According to r2SCAN, an O atom (bonded to 1 In, 1 Ga and 1 Zn; 3.14 Å from the defect) at interstitial H (charge -1; as H on metal; nearest metals Zn at 1.7 Å, In at 2.2 Å, In at 2.2 Å, Ga at 2.9 Å and In at 3.3 Å) in amorphous InGaZnO4 with a low mass density of 4.75 g cm⁻³ (remark: not checked against measurements; a learned potential made the glass; usually not the lowest form at this charge; includes a lasting rearrangement of the glass; without the cell's charged background, about 0.2 eV higher per unit of positive charge; with the core hole its sign may differ) has an initial-state oxygen 1s core-electron binding energy minus its mean value in the film without defects of -0.04 eV and an O 1s binding energy shift without final-state effects, relative to the same atom in the absence of the defect of -0.10 eV.